First-principles data

crystal; symmetry; theory; density of states at the Fermi energy [per eV per atom]
SrYS2; No. 123; r2SCAN; 0.29
Y3Pd2Ag; No. 123; r2SCAN; 0.62
Sr2Au2BiSb; No. 187; r2SCAN+rVV10; 0.034
Mg4Pd2Au3; C2/m; r2SCAN; 0.25
BaMgZn; P21/c; r2SCAN; 0.63
La2Ir4GeSb3; No. 115; r2SCAN; 0.58
La3Ga2; No. 15; r2SCAN; 0.56
Ag7InF12; No. 148; r2SCAN; 0.39